Calculated properties

Pt<sub>2</sub>NbGe (Pmma, no. 51) by r²SCAN => reflectivity (450 nm) 53 %, reflectivity (550 nm) 55 %, reflectivity (633 nm) 61 %, reflectivity (650 nm) 61 %
Co<sub>4</sub>Be<sub>3</sub>B (P4/mmm, no. 123) by r²SCAN => reflectivity (450 nm) 49 %, reflectivity (550 nm) 52 %, reflectivity (633 nm) 51 %, reflectivity (650 nm) 50 %
Y2ScAg (Imm2) by r²SCAN => reflectivity (450 nm) 49 %, reflectivity (550 nm) 53 %, reflectivity (633 nm) 47 %, reflectivity (650 nm) 47 %
Ti2MoNi (P4/mmm) by r²SCAN => reflectivity (450 nm) 55 %, reflectivity (550 nm) 64 %, reflectivity (633 nm) 62 %, reflectivity (650 nm) 61 %
CaY<sub>2</sub>Au<sub>4</sub>Al (R-3m, no. 166) by r²SCAN => reflectivity (450 nm) 56 %, reflectivity (550 nm) 59 %, reflectivity (633 nm) 59 %, reflectivity (650 nm) 60 %
SrCaCuGa (Amm2, no. 38) by r²SCAN => reflectivity (450 nm) 53 %, reflectivity (550 nm) 51 %, reflectivity (633 nm) 63 %, reflectivity (650 nm) 63 %
CuGa (P6/mmm, no. 191) by r²SCAN => reflectivity (450 nm) 71 %, reflectivity (550 nm) 69 %, reflectivity (633 nm) 68 %, reflectivity (650 nm) 68 %
ZrCo<sub>4</sub>Ag (F-43m, no. 216) by r²SCAN => reflectivity (450 nm) 56 %, reflectivity (550 nm) 56 %, reflectivity (633 nm) 60 %, reflectivity (650 nm) 61 %